{"formula": "Au3Ag12In", "sg": "P4/mmm", "xc": "DFT-r2SCAN", "density of states within about 0.4 eV of the Fermi energy [states/eV per atom]": 0.266}
{"formula": "Co2NiAl", "sg": "I-4m2", "case": "(100) surface, 3.6 Å film", "xc": "DFT-r2SCAN", "density of states within about 0.2 eV of the Fermi energy [states/eV per atom]": 0.739, "DOS spin polarization near EF [%]": -33.42, "largest atomic spin magnetic moment [μB]": 1.884}